[LDA] hexagonal ZrCo₃Si₂ [P6/mmm], Sn_Si center, substitution level 1/12 (remark: doubtful: it includes the strain energy of another functional's geometry): substitution energy E_sub = 2.71 eV
[TPSSh] orthorhombic ordered Hf₀.₅Zr₁.₅N₂O [Amm2]: calculated bandgap energy = 2.44 eV
[HSE06] monoclinic InNbO₄, Hg_In center, substitution level 1/4: calculated largest E_g near the Fermi energy = 3.150 eV, calculated highest occupied to lowest unoccupied eigenvalue gap = 0.370 eV, total spin magnetic moment of the cell = 1 μB, largest atomic spin magnetic moment = 0.206 μB
[LDA] MoAlSb, (100)-oriented film, slab thickness of about 9 Å: work function Φ = 4.32 eV
[MACE-MPA-0+D3(BJ) (machine-learned potential)] inverse perovskite Ca₃SnO, Ge_Sn center, substitution level 1/8: substitution energy E_sub = 0.39 eV
[EAM (force field)] Fe2Pt5Ni3 [P4/mmm]: isotropic shear modulus μ (Hill approximation) = 55.02 GPa, aggregate Young's modulus Y (VRH) = 151.9 GPa, elastic constant C11 = 308.1 GPa, elastic constant C12 = 152.4 GPa, elastic constant C13 = 195.5 GPa, elastic constant C33 = 222.1 GPa
[BEEF-vdW] tetragonal CaTaIr [P4/nmm], (100) face, 6.7 Å thick layer (remark: doubtful: it includes the strain energy of another functional's geometry): surface energy σ = 1.57 J m⁻²
[HSE06] orthorhombic NbRhNi [Amm2], (100) face, 9.6 Å thick layer (remark: doubtful: it includes the strain energy of another functional's geometry): surface energy σ = 2.48 J m⁻²
[PET-OMat-S (machine-learned potential)] AgSbS3 [C2/m]: volume = 24.7 Å3/atom
[PBEsol] PtTe2 [P-3m1], Ag substituting for Pt, 1 in 9: DOS near E_F (about ±0.4 eV) = 0.420 states/eV per atom
[HSE06] B1 AgCl, Co_Ag center, substitution level 1/16 (remark: doubtful): calculated largest E_g near the Fermi energy = 1.169 eV; vs expt.: undoped AgCl (Fm-3m): band gap 3.2 eV (298 K)
[r2SCAN+D3(BJ)] monoclinic TeSe₂ [C2/m]: average interlayer spacing = 4.017 Å
[PBEsol+SOC] trigonal LaCoPoO₆ [P312], (112̄0) face, 5.2 Å thick layer: ionization potential (IP) = 5.87 eV
[r2SCAN] orthorhombic BaAu₂SnSe₄ [I222]: hole effective mass m_h* harmonically averaged over directions = 0.560 m_0
[r2SCAN] rhombohedral CoAg₂Al₂ [R3m], (112̄0) face, 4.2 Å thick layer: magnetization M = 0.37 Bohr magnetons per atom
[MACE-MPA-0 (machine-learned potential)] orthorhombic Ba₂SrAu₃Zn₆Ga₃ [Fmm2] (remark: doubtful): formation energy referenced to the I4mm phases of BaAuZn₂Ga and SrAuZn₂Ga = 1.125 meV/atom
[MS-PBEl] monoclinic Zn₄HfSnO₈ [P2/m], Va_O⁰ center (next to 2 Hf and 2 Zn), pure-element reservoirs, 28-atom supercell (remark: doubtful: it includes the strain energy of another functional's geometry): defect formation enthalpy ΔH_f = 4.76 eV
[PBEsol] tetragonal VFeIrRh [I4̄m2] (remark: doubtful): DOS near E_F (about ±0.4 eV) = 0.915 states/eV per atom, largest atomic spin magnetic moment = 2.315 μB
[HSE06] hexagonal YZrB₄ [P6/mmm], (112̄0) face, 8.0 Å thick layer (remark: doubtful: it includes the strain energy of another functional's geometry): surface energy σ = 3.05 J m⁻²
[LDA] tetragonal CaLa₂Cu₃ [P4/mmm], (110) face, 10.0 Å thick layer (remark: doubtful: it includes the strain energy of another functional's geometry): surface energy σ = 0.86 J m⁻²
[PBEsol] rhombohedral La₃Pt₄ [R3̄], Y_La center, substitution level 1/12: DOS near E_F (about ±0.4 eV) = 0.483 states/eV per atom
[PET-OMAD-S (machine-learned potential)] hexagonal Ag₂PdSn [P6̄m2]: elastic constant C44 = 12.23 GPa, Hill-averaged Poisson ratio = 0.417
[HSE06] CdHg2Se2Te [Cmc21], (100) surface, 6.6 Å film: EA = 3.83 eV
[r2SCAN] rhombohedral BaSrPBr [R3m]: calculated largest E_g near the Fermi energy = 1.718 eV, calculated highest occupied to lowest unoccupied eigenvalue gap = 1.718 eV